First-principles data

| Formula | Case | Theory | Remark | C_Q(¹⁷O) [MHz] |
|---|---|---|---|---|
| amorphous In-Ga oxide (In:Ga = 3:1) | O atom (bonded to 4 In; 3.80 Å from the defect) at an O vacancy (charge 0; the missing O was bonded to 4 In; nearest metals In at 1.7 Å, In at 2.2 Å, In at 2.4 Å, In at 2.8 Å and In at 3.3 Å) | LAK on r2SCAN geometries | such values missed their lab check; a learned potential made the glass; it may ionize in a larger cell | -2.53 |